Q: What does mBEEF give for a (001) slab of C3Cr2Ti2 (C2/m) (thickness t = 14.4 Å) (remark: doubtful: the cells may be in different spin or electronic states, so their differences needn't come from the stated change)?
A: The electronic DOS in a window of about ±0.2 eV centered on the Fermi energy is 0.466 states/eV per atom.

Q: What does LDA give for a (100) slab of MgRh2Zn2 (P4/mbm) (thickness t = 3.4 Å)?
A: The electronic DOS in a window of about ±0.2 eV centered on the Fermi energy is 0.598 states/eV per atom.

Task: estimate the r²SCAN result for MoNb5 (Cmmm).
Answer: electronic DOS in a window of about ±0.2 eV centered on the Fermi energy 1.118 states/eV per atom

Task: estimate the r²SCAN+rVV10 result for a (100) slab of Co2FeRh (I-4m2) (thickness t = 3.6 Å).
Answer: electronic DOS in a window of about ±0.2 eV centered on the Fermi energy 0.623 states/eV per atom, spin polarization near the Fermi level -53.98 % and max. atomic spin moment m_s 3.360 Bohr magnetons

Task: estimate the AM05 result for a (11-20) slab of ordered Ba0.5Ca0.5CuSi (P-3m1) (thickness t = 4.1 Å).
Answer: electronic DOS in a window of about ±0.2 eV centered on the Fermi energy 1.264 states/eV per atom

Task: estimate the HSE result for a (100) slab of AsCo2PSr (I4mm) (thickness t = 5.7 Å).
Answer: electronic DOS in a window of about ±0.2 eV centered on the Fermi energy 0.187 states/eV per atom, spin polarization near the Fermi level 58.49 % and max. atomic spin moment m_s 1.353 Bohr magnetons

Task: estimate the LDA result for ordered Ga2S1.5Te1.5 (Cm).
Answer: electronic DOS in a window of about ±0.2 eV centered on the Fermi energy 0.194 states/eV per atom

Q: What does WC give for the (110) surface of Y5ScAl4 (P4/mmm) (10.1 Å film)?
A: The electronic DOS in a window of about ±0.2 eV centered on the Fermi energy is 0.985 states/eV per atom.

Q: What does r²SCAN give for a (11-20) slab of Mo3Nb2 (R-3m) (thickness t = 9.0 Å)?
A: The electronic DOS in a window of about ±0.2 eV centered on the Fermi energy is 0.722 states/eV per atom.

Task: estimate the GGA-PBEsol result for NiSn (P63/mmc).
Answer: electronic DOS in a window of about ±0.2 eV centered on the Fermi energy 0.514 states/eV per atom and average band velocity magnitude at E_F 7.023 10⁵ m/s

Task: estimate the GGA-PBEsol result for the (11-20) surface of KPtF6 (R-3) (7.4 Å film).
Answer: electronic DOS in a window of about ±0.2 eV centered on the Fermi energy 1.613 states/eV per atom

Task: estimate the r²SCAN result for a (110) slab of Ag4Al3 (C2/m) (thickness t = 8.3 Å) (remark: doubtful).
Answer: electronic DOS in a window of about ±0.2 eV centered on the Fermi energy 0.271 states/eV per atom

Q: What does SCAN+rVV10 give for a (10-10)-oriented film of AgHf6Sb2 (thickness t ≈ 13 Å (ordered-cell indices), Zr substitution at the outermost Hf sites)?
A: The electronic DOS in a window of about ±0.2 eV centered on the Fermi energy is 0.926 states/eV per atom.

Q: What does HISS+SOC give for a (10-10) slab of AlNiTh (P-62m) (thickness t = 18.0 Å)?
A: The electronic DOS in a window of about ±0.2 eV centered on the Fermi energy is 0.398 states/eV per atom.

Q: What does GGA-PBEsol give for a (10-10) slab of La3Ni2RhSn3 (P-62m) (thickness t = 6.4 Å)?
A: The electronic DOS in a window of about ±0.2 eV centered on the Fermi energy is 0.913 states/eV per atom.

Q: What does r²SCAN give for a (110) slab of FeGaV2 (Ama2) (thickness t = 9.3 Å)?
A: The electronic DOS in a window of about ±0.2 eV centered on the Fermi energy is 0.821 states/eV per atom.

Task: estimate the mBEEF result for PtSe6Ta2 (C2/m).
Answer: electronic DOS in a window of about ±0.2 eV centered on the Fermi energy 0.149 states/eV per atom

Task: estimate the HSE result for a (101) slab of AlAu4Y5 (P4/mmm) (thickness t = 7.0 Å).
Answer: electronic DOS in a window of about ±0.2 eV centered on the Fermi energy 0.438 states/eV per atom

Task: estimate the HSE result for a (110) slab of AuZn2Zr (Fm-3m) (thickness t = 6.7 Å).
Answer: electronic DOS in a window of about ±0.2 eV centered on the Fermi energy 0.408 states/eV per atom

Task: estimate the WC result for a (110) slab of AlRhRuTi (F-43m) (thickness t = 6.4 Å).
Answer: electronic DOS in a window of about ±0.2 eV centered on the Fermi energy 0.659 states/eV per atom

Task: estimate the LDA result for a (10-10) slab of CoNi3Pt2 (P-3m1) (thickness t = 6.8 Å).
Answer: electronic DOS in a window of about ±0.2 eV centered on the Fermi energy 1.610 states/eV per atom, spin polarization near the Fermi level -68.02 % and max. atomic spin moment m_s 1.939 Bohr magnetons

Q: What does vdW-DF2 give for the (001) surface of Zr2RhAu6 (C2/m) (6.2 Å film) (remark: doubtful)?
A: The electronic DOS in a window of about ±0.2 eV centered on the Fermi energy is 0.764 states/eV per atom.

Task: estimate the r²SCAN+D3(BJ) result for a 2D sheet of Nb2PdS3Se3 (Cm) (2-layer-thick film).
Answer: electronic DOS in a window of about ±0.2 eV centered on the Fermi energy 0.158 states/eV per atom

Task: estimate the r²SCAN result for a (001) slab of Au2GeSb (Pmmn) (thickness t = 14.8 Å) (remark: doubtful).
Answer: electronic DOS in a window of about ±0.2 eV centered on the Fermi energy 0.396 states/eV per atom